Computed values

According to DFT-r2SCAN, Al2B3P4Sb (R3m) has a frequency of the lowest Γ-point optical mode (negative values denote imaginary frequencies) of 80.58 cm^-1.
At the DFT-HSE06 level, CuAu-ordered CuInS2 (P-4m2) (+1.5% biaxial strain in the (110) plane) shows a frequency of the lowest Γ-point optical mode (negative values denote imaginary frequencies) of 68.57 cm^-1.
According to DFT-HSE06, zinc blende ZnO has a theoretical electronic band gap of 2.22 eV. Experiment gives it a band gap of 3.27 eV (zinc blende).
At the DFT-PBEsol level, La2PdCu (Fm-3m) shows an E_f of -0.38 eV atom⁻¹.
According to DFT-r2SCAN, NbNi (P21/m) (using the MoNi cell parameters) has a theoretical electronic band gap of 0.00 eV.
According to MS2, SrInClBr2 (P21/m) (under biaxial strain of +1.2% in the (001) plane) has a theoretical electronic band gap of 3.07 eV.
At the AM05 level, NbRhNi (I4mm) (remark: doubtful: it includes the strain energy of another functional's geometry) shows an E_f of -0.32 eV atom⁻¹.
According to EAM (force field), Pd4PtAg4 (I4/mmm) (-1% uniaxial deformation along [001]) has a frequency of the lowest Γ-point optical mode (negative values denote imaginary frequencies) of 89.62 cm^-1.
According to DFT-HSE06, TaRu2Cu (I-4m2) has a C13 of 193.3 GPa, a C33 of 399.9 GPa, a C44 of 130.0 GPa, a Poisson's ratio (Hill) of 0.331, a polycrystalline longitudinal sound velocity of 5.466 km/s and an aggregate shear-wave velocity V_S of 2.750 km/s.
According to DFT-PBEsol, Ag4Sn (I4/m) has a density of states within about 0.4 eV of the Fermi energy of 0.277 states/eV per atom, an isotropic shear modulus μ (Hill approximation) of 26.77 GPa, a Young's modulus (Voigt–Reuss–Hill average) of 74.03 GPa, a C11 of 135.2 GPa, a C12 of 90.85 GPa and a C13 of 91.98 GPa.
At the DFT-HSE06 level, CoPdNi2 (R3m) (+1.2% biaxial strain in the (0001) plane) shows a density of states within about 0.2 eV of the Fermi energy of 0.311 states/eV per atom, a spin polarization near E_F of -24.07 %, a maximum atom-resolved spin moment of 2.237 Bohr magnetons, an E_strained − E_unstrained of 18.24 meV per atom and a mean biaxial stress (tension positive) of 7.284 GPa.
According to DFT-PBEsol, Ag4Al3 (Immm) (+2% (001) biaxial strain, out-of-plane dimension fixed) has a density of states within about 0.2 eV of the Fermi energy of 0.288 states/eV per atom, an E_strained − E_unstrained of 8.398 meV per atom and a mean biaxial stress (tension positive) of 4.006 GPa.